Computed values

Crystal, Space group, Method, Remark, Formation energy referenced to the P21/c phases of HgCN2 and HgCP2 [meV atom⁻¹]
Hg4C4PN7, "P1, #1", r²SCAN+rVV10, doubtful: the cell and its end members may not have kept one structure, -40.82
HgCPN, P21/m, PET-OMat-S (machine-learned potential), doubtful: it includes the strain energy of another functional's geometry, -227.4